[r2SCAN+rVV10] Bi7 N8 O32 Ru1 (P2, No. 3): ρ_calc = 6.25 g/cc, formation energy with respect to competing phases = 60 meV per atom, atomisation energy per atom = 3.96 eV/atom
[r2SCAN] Ga3 N13 P6 (0001) surface (R3m, No. 160) (remark: may be polar): E_surf = 1.88 J/m²
[r2SCAN] Al1 P1 Se4 Si1 Zn2 (C222, No. 21): volume = 22.5 Å3/atom
[r2SCAN+rVV10] Au1 K2 (P63/mmc, No. 194): ρ_calc = 3.22 g/cc, formation energy with respect to competing phases = 116 meV per atom, atomisation energy per atom = 1.96 eV/atom, total density of states (TDOS) at E_F = 0.60 per eV per atom